DFT results

Nb4AsP3 [C2], +1.5% biaxial strain in the (001) plane, other dimensions held; DFT (PBEsol) (remark: without LO-TO splitting); highest phonon wavenumber at q = 0 (without LO–TO splitting) 384 cm-1
CaLaS2 [R-3m]; hybrid DFT (HSE06); electronic density of states near the Fermi level (within about 0.2 eV) 0.319 states/eV per atom; avg. Fermi velocity v$_{F}$ 6.628 10⁵ m/s
trigonal NiCu$_{3}$Ag$_{2}$ [P$\bar{3}$m1, trigonal]; PET-OMat-S (machine-learned potential); elastic stiffness constant C$_{44}$ 33.03 GPa; ν$_{VRH}$ 0.361; longitudinal sound velocity v$_{l}$ (polycrystalline) 4.358 km/s; S-wave velocity of the polycrystalline material 2.030 km/s; Debye characteristic temperature from elastic data 284.2 K
Sr2As2O2Te2Se [C2/m]; r2SCAN+D3(BJ) (remark: doubtful); m$_{e}$* 0.35 mₑ